{"formula": "Cs3F2Cl", "sg": "P-3m1", "xc": "DFT-PBEsol", "elastic constant C33 [GPa]": 30.82, "elastic constant C44 [GPa]": 13.07, "Poisson's ratio (Hill average)": 0.314, "longitudinal speed of sound in a polycrystal [km/s]": 2.760, "transverse speed of sound in a polycrystal [km/s]": 1.439, "elastic Debye temperature [K]": 153.4}
{"formula": "Ga3Al2As5", "sg": "I-4m2", "case": "Ge substituting for Ga (site 2 of 2), 1 in 9", "xc": "DFT-HSE06", "remark": "doubtful: it includes the strain energy of another functional's geometry", "substitution energy [eV]": 1.95}
{"formula": "intermetallic La2Cu5Au", "sg": "Amm2", "xc": "PET-OMat-S (machine-learned potential)", "volume [Å³ per atom]": 19.7}
{"formula": "AgNCO", "sg": "P21/m", "case": "As substituting for Ag, 1 in 8", "xc": "DD-PBE0", "calculated gap between filled and empty levels [eV]": 2.544, "net spin moment of the cell [μB]": 2, "largest spin moment on one atom [μB]": 0.656}